Simulation summary

r2SCAN+rVV10 gives triclinic C<sub>17</sub>H<sub>8</sub>Br<sub>2</sub>F<sub>4</sub>O<sub>2</sub> (space group P-1, #2) a calculated direct band gap of 1.64 eV. HSE06 predicts that monoclinic Tl<sub>3</sub>UGe<sub>2</sub>Te<sub>6</sub> (space group C2/m, #12) has a calculated direct band gap of 0.79 eV. HSE06 predicts that trigonal Cs<sub>3</sub>AgCr<sub>2</sub>O<sub>8</sub> (cesium silver chromium oxide) (space group P-3m1, #164) has a calculated direct band gap of 4.17 eV and a calculated band gap including spin-orbit coupling of 4.10 eV. r2SCAN gives hexagonal BaSr<sub>2</sub>In<sub>6</sub>O<sub>12</sub> (barium strontium indium oxide) (space group P-6, #174) a calculated direct band gap of 2.67 eV.